Calculated properties

| crystal | space group | method | result |
|---|---|---|---|
| ZrCu$_2$ | P6/mmm | r2SCAN | energy of formation -0.16 eV per atom |
| La$_5$InGe$_2$ | I4/mcm | r2SCAN | plasma frequency 1.27 eV; rms Fermi velocity 1.50 ×10⁵ m/s; resistivity times mean free path 52.0 ×10⁻¹⁶ Ω m²; lowest plasma frequency 1.22 eV; highest plasma frequency 1.29 eV; resistivity times mean free path along best axis 50.7 ×10⁻¹⁶ Ω m² |
| Hf3AlB4 | Pmmm | r2SCAN | nearest neighbours (B–B) 1.81 Å; nearest neighbours (Al–B) 2.46 Å; nearest neighbours (Hf–B) 2.46 Å |
| La3ScSn12 | P4/mmm | r2SCAN | energy of formation -0.47 eV per atom |
| HgSn4Se8 | R-3m | r²SCAN+rVV10 | absorption of a small sphere in water (400 to 700 nm) 6.9 μm²/μm³; absorption of a small sphere in water (700 to 1350 nm) 12 μm²/μm³ |
| ordered SnAs$_{0.75}$P$_{0.25}$ | P4/mmm | r2SCAN | volume 23.2 Å³ per atom |
| Sr$_4$Pd$_3$Zn | Pmm2 | r2SCAN | permittivity at 633 nm (ε1) -4.1; permittivity at 633 nm (ε2) 12 |
| Ca$_3$Pd$_2$Ga$_3$Ge | P-62m | r2SCAN | field gradient Vzz (Ge) 2.57 ×10²¹ V/m²; field gradient's asymmetry (Ge) 0.00; quadrupole coupling size (Ge) 12.2 MHz; highest NQR line (Ge) 2.03 MHz |